reaction Si2H6* + Cl* → SiH3SiH2* + HCl* on Si-terminated IrSi(011) (axes b < a < c) precovered with 8.9 Cl per nm², supercell area of 1.57 nm² by optB88-vdW//rev-vdW-DF2 (remark: not checked against measurements) → ΔE of reaction with adsorbates at infinite separation -0.51 eV